DFT results

1. TiTaCu (space group P4/nmm), (100) surface, 4.8 Å film: HSEsol DOS within ~0.2 eV of E_F 0.648 states/eV per atom
2. MoCu4 (space group I4/mmm), (110) surface, d_slab = 3.6 Å: SG4 DOS within ~0.2 eV of E_F 0.383 states/eV per atom
3. Ti4NiAl7 (space group Immm), (001) surface, d_slab = 12.0 Å: HSE06 DOS within ~0.2 eV of E_F 0.424 states/eV per atom
4. CuGaAl (space group P4/nmm), (100) surface, d_slab = 22.4 Å: LDA DOS within ~0.2 eV of E_F 0.352 states/eV per atom
5. TiCo3Al2 (space group P4/mmm), (110) surface, 4.1 Å film: r2SCAN DOS within ~0.2 eV of E_F 0.790 states/eV per atom, spin polarization near the Fermi level -14.89 %, maximum local spin moment 1.126 Bohr magnetons
6. Hf6ZrTi2 (space group P6/mmm), (10-10) surface, 8.4 Å film: optB88-vdW DOS within ~0.2 eV of E_F 1.194 states/eV per atom
7. La2PtGa (space group P2_1/m), (010) surface, d_slab = 13.0 Å: HSE06 DOS within ~0.2 eV of E_F 0.812 states/eV per atom
8. NiZn2Al6 (space group P-62m): HSE06 DOS within ~0.2 eV of E_F 0.230 states/eV per atom
9. FeIr3Ga2 (space group P4/mmm), (101) surface, d_slab = 8.5 Å: optB88-vdW DOS within ~0.2 eV of E_F 0.647 states/eV per atom, spin polarization near the Fermi level -26.13 %, maximum local spin moment 3.022 Bohr magnetons
10. TaW3Mo4 (space group Immm), (010) surface, 11.2 Å film: r2SCAN DOS within ~0.2 eV of E_F 0.608 states/eV per atom
11. TiNbSi4 (space group C2/m), (100) surface, d_slab = 6.8 Å: r2SCAN+SOC DOS within ~0.2 eV of E_F 0.490 states/eV per atom
12. Y5NiAu4 (space group P4/mmm), (101) surface, d_slab = 13.8 Å: HISS DOS within ~0.2 eV of E_F 0.539 states/eV per atom